First-principles data

Formula, Space group, System, Functional, Result
Ti2TaGe2, P4/mbm, "(100) surface, 10.2 Å film", r2SCAN+D3(BJ)-ATM, vacuum work function 4.20 eV
Br4Cl2IrK2(001) surface, "C2/m, #12", 5.8 Å thick film, PBEsol, electronic DOS in a window of about ±0.2 eV centered on the Fermi energy 0.714 states/eV per atom; spin polarization P close to the Fermi level -72.87 %; largest atomic spin magnetic moment 0.535 μ_B
Cu2In, "Cmcm, #63", "neutral interstitial O, supercell of 36 atoms", PBEsol, electronic DOS in a window of about ±0.4 eV centered on the Fermi energy 0.282 states/eV per atom
AlMgY(10-10) surface, "P-62m, #189", 12.6 Å thick film, r2SCAN, electronic DOS in a window of about ±0.2 eV centered on the Fermi energy 0.687 states/eV per atom
HfN3Y2, "P-3m1, #164", -, r2SCAN+SOC, calculated VBM–CBM gap 0.00 eV
Ru6V5Zn(010) surface, "Cmmm, #65", 12.6 Å thick film, PBEsol, vacuum work function 4.95 eV
Se4Ta(110) surface, "P4/mcc, #124", 12.5 Å thick film, PBEsol, electronic DOS in a window of about ±0.2 eV centered on the Fermi energy 0.243 states/eV per atom
La6NS2Se3, "C2/m, #12", "neutral missing La atom (site 2 of 2), supercell of 36 atoms", r2SCAN, electronic DOS in a window of about ±0.4 eV centered on the Fermi energy 0.405 states/eV per atom